Computed values

r²SCAN gives Pa₂H₅ (Ibam, orthorhombic) an imaginary part of the interband dielectric function at 0.5 eV of 75, an imaginary part of the interband dielectric function at 0.75 eV of 55, an imaginary part of the interband dielectric function at 1 eV of 34, an imaginary part of the interband dielectric function at 1.25 eV of 29, an imaginary part of the interband dielectric function at 1.5 eV of 21 and an imaginary part of the interband dielectric function at 2 eV of 11.

r²SCAN gives Hf₅Y (P6̄2m, hexagonal) an imaginary part of the interband dielectric function at 0.5 eV of 33, an imaginary part of the interband dielectric function at 0.75 eV of 35, an imaginary part of the interband dielectric function at 1 eV of 43, an imaginary part of the interband dielectric function at 1.25 eV of 33, an imaginary part of the interband dielectric function at 1.5 eV of 26 and an imaginary part of the interband dielectric function at 2 eV of 25.

r²SCAN gives Sc4CON2 (I4/mmm) an imaginary part of the interband dielectric function at 0.5 eV of 5.9, an imaginary part of the interband dielectric function at 0.75 eV of 4.9, an imaginary part of the interband dielectric function at 1 eV of 6.0, an imaginary part of the interband dielectric function at 1.25 eV of 7.1, an imaginary part of the interband dielectric function at 1.5 eV of 6.9 and an imaginary part of the interband dielectric function at 2 eV of 6.2.

r²SCAN gives Sn₄RhBa (Cmcm, orthorhombic) an imaginary part of the interband dielectric function at 3 eV of 12 and an imaginary part of the interband dielectric function at 5 eV of 6.1.

r²SCAN gives NbTa₅ (Cmmm, orthorhombic) an imaginary part of the interband dielectric function at 0.5 eV of 15, an imaginary part of the interband dielectric function at 0.75 eV of 6.7, an imaginary part of the interband dielectric function at 1 eV of 6.4, an imaginary part of the interband dielectric function at 1.25 eV of 7.7, an imaginary part of the interband dielectric function at 1.5 eV of 7.6 and an imaginary part of the interband dielectric function at 2 eV of 6.5.

r²SCAN gives YNi2Ge2 (I4/mmm) an imaginary part of the interband dielectric function at 3 eV of 9.7 and an imaginary part of the interband dielectric function at 5 eV of 9.9.

r²SCAN gives ZnAg₅Sr₆ (Cmmm, orthorhombic) an imaginary part of the interband dielectric function at 0.5 eV of 22, an imaginary part of the interband dielectric function at 0.75 eV of 8.9, an imaginary part of the interband dielectric function at 1 eV of 5.9, an imaginary part of the interband dielectric function at 1.25 eV of 4.1, an imaginary part of the interband dielectric function at 1.5 eV of 4.1 and an imaginary part of the interband dielectric function at 2 eV of 6.4.

r²SCAN predicts that Au₅Cu₅Ca₂ (Pmmm, orthorhombic) has an imaginary part of the interband dielectric function at 0.5 eV of 58, an imaginary part of the interband dielectric function at 0.75 eV of 25, an imaginary part of the interband dielectric function at 1 eV of 17, an imaginary part of the interband dielectric function at 1.25 eV of 18, an imaginary part of the interband dielectric function at 1.5 eV of 16 and an imaginary part of the interband dielectric function at 2 eV of 9.3.

r²SCAN predicts that ThRh2Ga (P63/mmc) has an imaginary part of the interband dielectric function at 0.5 eV of 72, an imaginary part of the interband dielectric function at 0.75 eV of 47, an imaginary part of the interband dielectric function at 1 eV of 30, an imaginary part of the interband dielectric function at 1.25 eV of 24, an imaginary part of the interband dielectric function at 1.5 eV of 25 and an imaginary part of the interband dielectric function at 2 eV of 19.

r²SCAN predicts that In₄Mg₂Sc (Cmmm, orthorhombic) has an imaginary part of the interband dielectric function at 3 eV of 12 and an imaginary part of the interband dielectric function at 5 eV of 4.6.

r²SCAN gives Ti₂AlSr₃O₉ (P3̄m1, trigonal) an imaginary part of the interband dielectric function at 0.5 eV of 4.0, an imaginary part of the interband dielectric function at 0.75 eV of 0.90, an imaginary part of the interband dielectric function at 1 eV of 0.27, an imaginary part of the interband dielectric function at 1.25 eV of 0.08, an imaginary part of the interband dielectric function at 1.5 eV of 0.02 and an imaginary part of the interband dielectric function at 2 eV of 0.02.

r²SCAN predicts that Ga₅AuBa₂ (Cmcm, orthorhombic) has an imaginary part of the interband dielectric function at 0.5 eV of 25, an imaginary part of the interband dielectric function at 0.75 eV of 28, an imaginary part of the interband dielectric function at 1 eV of 24, an imaginary part of the interband dielectric function at 1.25 eV of 19, an imaginary part of the interband dielectric function at 1.5 eV of 23 and an imaginary part of the interband dielectric function at 2 eV of 23.

r²SCAN predicts that Ni₃CaP₂ (C2/m, monoclinic) has an imaginary part of the interband dielectric function at 0.5 eV of 83, an imaginary part of the interband dielectric function at 0.75 eV of 50, an imaginary part of the interband dielectric function at 1 eV of 33, an imaginary part of the interband dielectric function at 1.25 eV of 20, an imaginary part of the interband dielectric function at 1.5 eV of 14 and an imaginary part of the interband dielectric function at 2 eV of 12.

r²SCAN gives CaMg3Pd (Cmmm) an imaginary part of the interband dielectric function at 0.5 eV of 79, an imaginary part of the interband dielectric function at 0.75 eV of 43, an imaginary part of the interband dielectric function at 1 eV of 29, an imaginary part of the interband dielectric function at 1.25 eV of 19, an imaginary part of the interband dielectric function at 1.5 eV of 11 and an imaginary part of the interband dielectric function at 2 eV of 8.5.

r²SCAN predicts that marcasite cobalt disulfide has an imaginary part of the interband dielectric function at 0.5 eV of 22, an imaginary part of the interband dielectric function at 0.75 eV of 16, an imaginary part of the interband dielectric function at 1 eV of 8.8, an imaginary part of the interband dielectric function at 1.25 eV of 4.6, an imaginary part of the interband dielectric function at 1.5 eV of 3.5 and an imaginary part of the interband dielectric function at 2 eV of 7.3.

r²SCAN predicts that Pt₂Pd₃Rh (P4/mmm, tetragonal) has an imaginary part of the interband dielectric function at 3 eV of 12 and an imaginary part of the interband dielectric function at 5 eV of 4.2.

r²SCAN gives Al₄RhRu₃ (P4/mmm, tetragonal) an imaginary part of the interband dielectric function at 0.5 eV of 60, an imaginary part of the interband dielectric function at 0.75 eV of 20, an imaginary part of the interband dielectric function at 1 eV of 7.9, an imaginary part of the interband dielectric function at 1.25 eV of 6.2, an imaginary part of the interband dielectric function at 1.5 eV of 5.6 and an imaginary part of the interband dielectric function at 2 eV of 5.9.

r²SCAN gives InMg (C2/m, monoclinic) an imaginary part of the interband dielectric function at 0.5 eV of 110, an imaginary part of the interband dielectric function at 0.75 eV of 41, an imaginary part of the interband dielectric function at 1 eV of 33, an imaginary part of the interband dielectric function at 1.25 eV of 28, an imaginary part of the interband dielectric function at 1.5 eV of 36 and an imaginary part of the interband dielectric function at 2 eV of 22.

r2SCAN+rVV10 predicts that MnRbSe₂ (I4̄m2, tetragonal) has an imaginary part of the interband dielectric function at 0.5 eV of 20, an imaginary part of the interband dielectric function at 0.75 eV of 5.6, an imaginary part of the interband dielectric function at 1 eV of 3.1, an imaginary part of the interband dielectric function at 1.25 eV of 1.8, an imaginary part of the interband dielectric function at 1.5 eV of 1.3 and an imaginary part of the interband dielectric function at 2 eV of 0.48.

r²SCAN predicts that Sn₃Ti₅ (P6₃/mcm, hexagonal) has an imaginary part of the interband dielectric function at 3 eV of 11 and an imaginary part of the interband dielectric function at 5 eV of 9.8.

r²SCAN predicts that GaAg₂Y₃ (P3̄m1, trigonal) has an imaginary part of the interband dielectric function at 3 eV of 11 and an imaginary part of the interband dielectric function at 5 eV of 5.2.

r²SCAN gives Rh₂CaGe (P6₃/mmc, hexagonal) an imaginary part of the interband dielectric function at 3 eV of 7.6 and an imaginary part of the interband dielectric function at 5 eV of 6.0.

r²SCAN gives Zn₃RhLa₄ (P4/mmm, tetragonal) an imaginary part of the interband dielectric function at 0.5 eV of 60, an imaginary part of the interband dielectric function at 0.75 eV of 50, an imaginary part of the interband dielectric function at 1 eV of 47, an imaginary part of the interband dielectric function at 1.25 eV of 30, an imaginary part of the interband dielectric function at 1.5 eV of 21 and an imaginary part of the interband dielectric function at 2 eV of 18.

r²SCAN predicts that RuFeTaZr (P4mm, tetragonal) has an imaginary part of the interband dielectric function at 3 eV of 21 and an imaginary part of the interband dielectric function at 5 eV of 15.